DFT results

With ωB97X-D3(BJ), we obtain for the transition state of the gas-phase reaction Hf(CH3O)(MeCp)2(CH3) + SiH3NHSiH3 → Hf(N(SiH3)2)(CH3O)(MeCp)2 + CH4 (singlet path; second reactant: a molecular model of an imide bridge; surface modeled: silicon nitride) an O–Si Mayer BO (additional inter-reactant bond) of 0.38 and a Hirshfeld fragment charge (first reactant) of 0.33 e.